tetragonal CaPbSe2 (P4/mmm) by HSE06 with spin-orbit coupling where it matters, averaged at 300 K → average effective mass of holes with the HSE06 hybrid functional 0.08 m_e
tetragonal Fe2MoSi5 (P-4n2) by DFT-r2SCAN → E_f -0.18 eV per atom
rhombohedral Ca2MgSrTe4 (R-3m) by DFT-r2SCAN → shear modulus μ 24 GPa, modulus of elasticity 61 GPa
Cs3ReO5 (P212121) by r2SCAN0 → net magnetic moment μ 0.00 Bohr magnetons per atom
tetragonal ordered Hf0.2Ti0.8N (I4/m) by DFT-r2SCAN → net magnetic moment μ 0.00 Bohr magnetons per atom
pyrite-type copper ditelluride by DFT (LDA) → mass per unit volume 7.89 g/cm^3, formation energy with respect to competing phases 25 meV/atom, total density of states (TDOS) at EF 0.54 per eV per atom
tetragonal IrRh3Sc4 (I4/mmm), (314) surface plane by DFT-r2SCAN → WF 3.43 eV
trigonal Fe4GaGeTe3 (P-3m1) by DFT-r2SCAN (remark: the magnetic order is undecided) → net magnetic moment μ 0.00 Bohr magnetons per atom
La3Ir (Pnma) by r2SCAN, for the best-conducting or the mean polarisation → ħω_p of the lowest plasmon (most conductive polarisation or polarisation average) 10.70 eV
cubic AuPRa2 (Fm-3m) by DFT-r2SCAN → bulk modulus 37 GPa
SmNiGe3 (Cmmm) by DFT-r2SCAN → volume per atom 18.3 Å^3/atom
orthorhombic Re2WZr6 (Cmcm), (001) surface plane by DFT-r2SCAN → WF 3.95 eV
monoclinic S2Sb (C2/m) by r2SCAN, of the electrons alone, at long wavelengths → refractive index anisotropy (Δn) 0.936, optical index n 3.267
tetragonal Ni2Pd3 (P4/m) by DFT-r2SCAN → E_f 0.03 eV per atom
rhombohedral S5Sn4Sr3 (R-3m) by r2SCAN+rVV10 → volume per atom 30.9 Å^3/atom
CrTc4Si3 (I4/mcm) by DFT-r2SCAN → mass per unit volume 8.38 g/cm^3, energy of cohesion 5.75 eV per atom, total density of states (TDOS) at EF 0.709 per eV per atom